LaB6/O-terminated diamond(110) / r2SCAN / interface energy E_int: -2.64 J m⁻²